Computed values

r²SCAN+D3(BJ)-ATM predicts that a Vac_N[0] center (site 1 of 3) in C1 N3 Nb2 Ta6 in P2/m, no. 10 (24-atom host supercell, chemical potentials taken from the elemental phases) (remark: doubtful: it includes the strain energy of another functional's geometry) has a defect formation enthalpy ΔHf of 3.04 eV. WC gives a Ga_i[0] center in As5 Ga4 In4 P3 in P3m1, no. 156 (48-atom host supercell, chemical potentials taken from the elemental phases) (remark: doubtful: it includes the strain energy of another functional's geometry) a defect formation enthalpy ΔHf of 1.51 eV. DFT (r2SCAN) gives a Ta_i[0] center in Ba2 O6 Sc1 Ta1 in Amm2, no. 38 (30-atom host supercell, chemical potentials taken from the elemental phases) a defect formation enthalpy ΔHf of 7.22 eV. hybrid DFT (HSE06) predicts that a Vac_Ti[0] center in Au1 Pt1 Ti6 in Pm-3, no. 200 (32-atom host supercell, chemical potentials taken from the elemental phases) (remark: doubtful: it includes the strain energy of another functional's geometry) has a defect formation enthalpy ΔHf of 2.65 eV. SevenNet-l3i5 (machine-learned potential) gives a Vac_Cd[0] center in Cd1 Hg3 Se3 Te1 in R3m, no. 160 (32-atom host supercell, chemical potentials taken from the elemental phases) a defect formation enthalpy ΔHf of 1.76 eV. r²SCAN+SOC predicts that a neutral Nb-on-Pd antisite (site 5 of 5) in NbPd14Ag in P4/mmm (32-atom cell, from the pure elements) has a defect formation enthalpy ΔHf of -1.59 eV. rVV10 gives a Nb_Ir[0] center in Ir1 Nb1 Ni4 in F-43m, no. 216 (24-atom host supercell, chemical potentials taken from the elemental phases) (remark: doubtful: it includes the strain energy of another functional's geometry) a defect formation enthalpy ΔHf of 0.40 eV. r²SCAN+rVV10 predicts that a Vac_Te[0] center (site 3 of 5) in Cd4 Mg2 Se1 Te5 in Pmm2, no. 25 (24-atom host supercell, chemical potentials taken from the elemental phases) has a defect formation enthalpy ΔHf of 2.68 eV.